Calculated properties

non-crystalline InGaZnO₄ formed by cooling at 270 kelvin per picosecond, O atom (bonded to 2 In and 1 Ga; 2.99 Å from the defect) at interstitial H (charge +1; as a hydroxyl; nearest metals Zn at 2.5 Å, Ga at 2.6 Å, In at 2.6 Å, Zn at 2.9 Å and In at 3.1 Å) / LAK on r2SCAN geometries (remark: such values missed their lab check; a learned potential made the glass) / ¹⁷O quadrupole coupling C_Q (eQV_zz/h): 5.05 MHz
Rh(C2H5)(CO)2 adsorbed on Rh(111) / rev-vdW-DF2 (remark: this method missed its lab check) / formation energy (reference phases: Rh(s), CH₄(g), H₂O(g), H₂(g)): 3.34 eV
corundum (Al₂O₃), defect pair of H at an interstitial site and Hf on the Al site, charge -2, C1 symmetry, local vibrational mode: the highest of 3, an asymmetric Al-H-Hf stretch / RPBE at r2SCAN's lattice / ν_harm: 1815 1/cm
zb-GaN supercell with Zn substituted at 18.8% of the cation positions and 6.25% of the N positions emptied to compensate, unstressed, disorder represented by a single Ga₃₉Zn₉N₄₅ quasirandom cell / PBEsol (remark: not checked against measurements) / cell length a: 4.541 Å